{"compound": "monoclinic Sn2Te5", "space_group": "No. 12", "method": "DFT (r2SCAN)", "formation energy [eV per atom]": -0.10}